Computed values

When ScYGe (I4/mmm, tetragonal) (keeping the YNbGe lattice) is calculated with SCAN, the density of states within about 0.2 eV of the Fermi level is 1.179 states/eV per atom.
We ran MS-B86bl on In5AgLa (P4/mmm, tetragonal) (biaxial ε∥ = -1.5%, (001) plane) (remark: doubtful) and found that its density of states within about 0.2 eV of the Fermi level is 0.422 states/eV per atom.
We ran HSE06 hybrid DFT on NbW5 (P4/mmm, tetragonal) and found that its density of states within about 0.2 eV of the Fermi level is 0.285 states/eV per atom.
When ZrAgZn (P-62m) is calculated with N12, the density of states within about 0.2 eV of the Fermi level is 0.835 states/eV per atom.
We ran SCAN on TiZr3S (Pm-3m, cubic) and found that its density of states within about 0.2 eV of the Fermi level is 0.838 states/eV per atom.
When ordered Hf0.5Zr0.5N (P-6m2, hexagonal) (initially P3m1) is calculated with optB88-vdW, the density of states within about 0.2 eV of the Fermi level is 0.270 states/eV per atom.
When Sr2AuSn (Amm2) (on the lattice of Sr2AuAl) is calculated with r²SCAN+SOC, the density of states within about 0.2 eV of the Fermi level is 0.639 states/eV per atom and the mean Fermi velocity is 3.623 10⁵ m/s.
When Al2PtIrMg4 (P-6m2, hexagonal) (biaxial ε∥ = +2%, (0001) plane) is calculated with DFT (PBEsol), the density of states within about 0.2 eV of the Fermi level is 0.502 states/eV per atom and the mean in-plane stress, positive in tension is 3.943 GPa.
When Au5Hf3 (P4/mmm, tetragonal) (keeping the Ti3Au5 lattice) is calculated with DFT-LDA, the density of states within about 0.2 eV of the Fermi level is 0.511 states/eV per atom.
When Cr3Ge (Fm-3m, cubic) (biaxial ε∥ = -0.5%, (111) plane) is calculated with TASK, the density of states within about 0.2 eV of the Fermi level is 0.712 states/eV per atom, the mean Fermi velocity is 2.978 10⁵ m/s, the spin polarisation near the Fermi level is -3.43 % and the largest spin moment on one atom is 3.223 μB.
We ran AM05 on Ni3Ca2As (R-3m, rhombohedral) and found that its density of states within about 0.2 eV of the Fermi level is 0.573 states/eV per atom.
We ran HSE12 on AgNi7 (Fm-3m, cubic) (keeping the Cu7Ag lattice) (remark: doubtful: the run may have ended in a false, metastable or unconverged electronic or spin state) and found that its density of states within about 0.2 eV of the Fermi level is 0.314 states/eV per atom, its spin polarisation near the Fermi level is -28.69 % and its largest spin moment on one atom is 1.048 μB.
When TaInCr2O6 (R3, rhombohedral) is calculated with DFT (PBEsol), the density of states within about 0.2 eV of the Fermi level is 0.358 states/eV per atom and the spin polarisation near the Fermi level is 68.38 %.
When ZnY2Pd3 (P4/mmm) (-1% biaxial strain in the (001) plane) is calculated with LAK (remark: doubtful: the k-mesh, or the interpolation on it, may be too coarse), the density of states within about 0.2 eV of the Fermi level is 0.462 states/eV per atom.
When Al3Ir2Nb (P4/mmm, tetragonal) (keeping the NbNi2Al3 lattice) is calculated with r2SCAN meta-GGA, the density of states within about 0.2 eV of the Fermi level is 0.201 states/eV per atom, the shear modulus (Hill average) is 151.1 GPa, the Young's modulus (Hill average) is 386.9 GPa, the elastic constant C11 is 545.3 GPa, the elastic constant C12 is 170.2 GPa and the elastic constant C13 is 213.5 GPa.
When Ni3Pd2PtCo4 (P4mm, tetragonal) (at 5 GPa) is calculated with v2-sregTM, the density of states within about 0.2 eV of the Fermi level is 0.980 states/eV per atom, the spin polarisation near the Fermi level is -63.94 % and the largest spin moment on one atom is 1.879 μB.